{"compound": "zirconium substituting for molybdenum next to one hydrogen adatom in free-standing monolayer 2H-MoTe2", "method": "rev-vdW-DF2", "remark": "the same atoms are lower as another defect; such values missed their lab check", "(+1/0) CTL above the VBM [eV]": -0.18, "(+1/0) CTL below the CBM [eV]": 1.29, "(+1/0) charge transition level relative to the vacuum level [eV]": -5.26, "(0/−1) CTL above the VBM [eV]": 0.39, "(0/−1) CTL below the CBM [eV]": 0.71, "(0/-1) charge transition level relative to the vacuum level [eV]": -4.69}
{"compound": "Cl on O's site in amorphous In2O3", "system": "at an O site originally bonded to In at 2.10 Å, In at 2.18 Å, In at 2.21 Å, In at 2.22 Å", "method": "HISS", "remark": "a learned potential made the glass; not checked against measurements; one site in one model; includes a lasting rearrangement of the glass", "energy change on filling the oxygen vacancy from ½Cl2 (charge +2 before and +1 after, Fermi level at the conduction band edge, negative if favourable) [eV]": -1.74}
{"compound": "Si3H8* → SiH3SiHSiH3* + H* on I-precovered, Si-terminated Mo3Si(110) (5.9 I/nm²)", "system": "1.35 nm² cell", "method": "rev-vdW-DF2", "remark": "this method missed its lab check on clean surfaces' barriers; the layer rearranges into a higher form than its reference, and a lower one may exist", "ETS relative to the gas-phase reactant [eV]": 0.67}
{"compound": "zircon-type HfSiO4", "system": "lead atom occupying a silicon lattice site", "method": "HSE06", "remark": "this charge state isn't settled", "distance between Pb and its nearest neighbor O in the -2 charge state [Å]": 2.13, "lead displacement from the lattice site in the -2 charge state [Å]": 0.62}